Simulation summary

Crystal; Case; Theory; Remark; ²⁵Mg quadrupolar coupling constant CQ [MHz]
4H-silicon carbide; Si-site Mg next to a C-on-Si antisite defect, 4H polytype, charge +1, spin 3/2, on the hexagonal site of Si and the quasi-cubic site of Si, about Cs symmetry, nucleus: Mg with 4 C at 2.13 to 2.24 Å, part of the defect, 3.02 Å from the atom with the most spin; PBEsol on HSE06 geometries; the sign means little, as η is near 1; 5.47